Calculated properties

an extra Ru atom in organosilicate glass (SiCOH) with one methyl group to three Si (charge 0, mean over cells' lowest sites) was studied in HSE06 on r2SCAN geometries (remark: not checked against measurements; the glass is a bond-switching model), where its insertion energy relative to an isolated Ru atom equals -1.39 eV.

N at an interstitial site (N_{i}) in cubic Al1 Ni1 in Pm-3m, No. 221 (energetically most favorable site, N supplied by NH3 precursor, H2 given off) was studied in r2SCAN+rVV10 on rescaled r2SCAN geometries (remark: not checked against measurements), where its energy of solution ΔE_sol (ZPE not included) equals 2.39 eV and its energy of solution corrected for zero-point vibrations using r2SCAN frequencies equals 1.97 eV.

Zn_i in amorphous W2N (relaxed from the largest voids, site-averaged) was studied in RPBE on r2SCAN geometries (remark: not checked against measurements; a learned potential made the glass), where its insertion energy relative to bulk Zn equals 0.60 eV.

Rh_i in amorphous HfO2 (in charge state +1, E_F = (E_VBM + E_CBM)/2, averaged over the most favourable site per cell) was studied in r2SCAN+rVV10 on r2SCAN geometries (remark: not checked against measurements; a learned potential made the glass; the glass settled further in some cells), where its insertion energy relative to bulk Rh equals 1.55 eV and its insertion energy relative to an isolated Rh atom equals -4.23 eV.

Within PBEsol on rescaled r2SCAN geometries, vacancy-trapped chlorine in cubic Ir in Fm-3m, No. 225 (Cl coordination: 9 Ir, incl. E_f(vacancy), Cl source: Cl2 gas) (remark: not checked against measurements) is found to have an energy of solution ΔE_sol (ZPE not included) of 4.12 eV and an energy of solution corrected for zero-point vibrations using r2SCAN frequencies of 4.14 eV.

Within rev-vdW-DF2 on r2SCAN+rVV10 geometries, one Ne atom in amorphous Si2N2O (at one cell's lowest site, centred 2.45 Å from the nearest atom of the undisturbed glass, closest contact Ne to O 2.51 Å) (remark: not checked against measurements; a learned potential made the glass) is found to have an E_sol (vs. free gas, < 0 if bound) of 0.24 eV.

F at an interstitial site (F_{i}) in cubic Co in Fm-3m, No. 225 (ferromagnetic, most stable site, F taken from F2 gas) was studied in PBEsol on rescaled RPBE geometries (remark: not checked against measurements), where its energy of solution ΔE_sol (ZPE not included) equals 1.49 eV and its solution energy including RPBE zero-point energy equals 1.54 eV.

One Cl2 molecule in fluorinated silicate glass (SiOF) containing 7 at.% F (Si36F8O68 cell) (energetically preferred site in one glass model, centered 2.8 Å from the nearest atom of the unperturbed network, closest approach Cl–O at 2.82 Å) was studied in rev-vdW-DF2 on r2SCAN+rVV10 geometries (remark: not checked against measurements; the glass is a bond-switching model), where its E_sol (vs. free gas, < 0 if bound) equals -0.39 eV.

sp²-bonded a-BN with one extra Ru atom (q = 0, ensemble mean over amorphous models, lowest-energy site in each) was studied in PBEsol on r2SCAN geometries (remark: not checked against measurements; the glass is a bond-switching model; the glass settled further in some cells; this method may prefer other sites), where its insertion energy relative to bulk Ru equals 2.47 eV and its insertion energy relative to an isolated Ru atom equals -5.30 eV.

Within rev-vdW-DF2 on r2SCAN+rVV10 geometries, one H2O molecule in BPSG with an atomic ratio B:P:Si = 3:2:14 (modeled as Si28B6P4O75) (energetically preferred site in one glass model, centered 2.81 Å from the nearest atom of the unperturbed network, closest approach H–O at 1.88 Å) (remark: not checked against measurements; the glass is a bond-switching model) is found to have an E_sol (vs. free gas, < 0 if bound) of -0.56 eV.

Within rev-vdW-DF2 on r2SCAN+rVV10 geometries, one Ne atom in amorphous sp²-bonded BN (at one cell's lowest site, centred 2.86 Å from the nearest atom of the undisturbed glass, closest contact Ne to N 2.90 Å) (remark: not checked against measurements; the glass is a bond-switching model) is found to have an E_sol (vs. free gas, < 0 if bound) of -0.05 eV.

Ru_i in amorphous Zn2SiO4 (in charge state +2, E_F = (E_VBM + E_CBM)/2, averaged over the most favourable site per cell) was studied in PBEsol on r2SCAN geometries (remark: not checked against measurements; a learned potential made the glass), where its insertion energy relative to bulk Ru equals 2.38 eV and its insertion energy relative to an isolated Ru atom equals -5.38 eV.

One Ar atom in BSG dielectric containing four boron atoms per 15 silicon atoms (represented by Si30B8O72) (energetically preferred site in one glass model, centered 3.57 Å from the nearest atom of the unperturbed network, closest approach Ar–O at 3.58 Å) was studied in PBE0-D3(BJ) on r2SCAN+rVV10 geometries (remark: not checked against measurements; the glass is a bond-switching model), where its E_sol (vs. free gas, < 0 if bound) equals -0.27 eV.

O bound to the Al vacancy in cubic Al1 Mo3 in Pm-3n, No. 223 (O adjacent to 4 Mo, relative to the defect-free crystal and gas-phase O2, pure Al as reservoir for the removed Al) was studied in PBEsol on rescaled r2SCAN geometries (remark: not checked against measurements), where its energy of solution ΔE_sol (ZPE not included) equals 1.91 eV and its energy of solution corrected for zero-point vibrations using r2SCAN frequencies equals 1.94 eV.

Within PBE0-D3(BJ) on r2SCAN+rVV10 geometries, one Kr atom in hydrogenated amorphous carbon (a-C:H) with 36% H (modelled as C96H54) (at one cell's lowest site, centred 2.34 Å from the nearest atom of the undisturbed glass, closest contact Kr to H 2.44 Å) (remark: not checked against measurements; the glass is a bond-switching model) is found to have an E_sol (vs. free gas, < 0 if bound) of 0.55 eV.

an extra copper atom in CH2-bridged organosilicate glass (SiCOH) with a CH2 bridge fraction of 0.25 (in charge state -1, E_F = (E_VBM + E_CBM)/2, averaged over the most favourable site per cell) was studied in DD-PBE0 on r2SCAN geometries (remark: not checked against measurements; the glass is a bond-switching model), where its insertion energy relative to an isolated Cu atom equals 0.70 eV.

Al_i in amorphous TiN (relaxed from the largest voids, site-averaged) was studied in RPBE on r2SCAN geometries (remark: not checked against measurements; a learned potential made the glass; the glass settled further at some sites), where its insertion energy relative to bulk Al equals 0.65 eV.

H bound to the Mo vacancy in hexagonal C1 Mo1 in P-6m2, No. 187 (H adjacent to 1 C, relative to the defect-free crystal and gas-phase H2, pure Mo as reservoir for the removed Mo) was studied in RPBE on rescaled r2SCAN geometries (remark: not checked against measurements), where its energy of solution ΔE_sol (ZPE not included) equals 5.37 eV and its energy of solution corrected for zero-point vibrations using r2SCAN frequencies equals 5.49 eV.

Within HSE06 on r2SCAN geometries, K_i in amorphous TiSi2O6 (in charge state +1, E_F = (E_VBM + E_CBM)/2, averaged over the most favourable site per cell) (remark: not checked against measurements; a learned potential made the glass) is found to have an insertion energy relative to an isolated K atom of -4.33 eV.

One He atom in amorphous SiO2 (at one cell's lowest site, centred 3.07 Å from the nearest atom of the undisturbed glass, closest contact He to O 3.07 Å) was studied in r2SCAN on r2SCAN+rVV10 geometries (remark: not checked against measurements; a learned potential made the glass), where its E_sol (vs. free gas, < 0 if bound) equals -0.01 eV.

Co on N's site in TiN in Fm-3m (rich limits set by the pure elements or spontaneous vacancies, ignoring other compounds) was studied in optB86b-vdW on r2SCAN geometries (remark: not checked against measurements), where its solution energy of Co under Ti-rich conditions, relative to bulk Co equals 2.77 eV and its solution energy of Co under N-rich conditions, relative to bulk Co equals 5.28 eV.

Within r2SCAN, Rh_i in amorphous TiN (relaxed from the largest voids, site-averaged) (remark: not checked against measurements; a learned potential made the glass) is found to have an insertion energy relative to bulk Rh of 0.49 eV.

Within RPBE on r2SCAN geometries, a Pd substitutional on Al (PdAl) in cubic Al1 Ru1 in Pm-3m, No. 221 (remark: not checked against measurements) is found to have a heat of solution of palladium (references: bulk Pd and bulk Al) of 2.18 eV.

Within optB86b-vdW on r2SCAN geometries, a Zn substitutional on N (ZnN) in cubic Hf1 N1 in Fm-3m, No. 225 (remark: not checked against measurements) is found to have a defect formation energy of dissolved Zn, chemical potentials set by bulk Zn and N2 of 6.88 eV.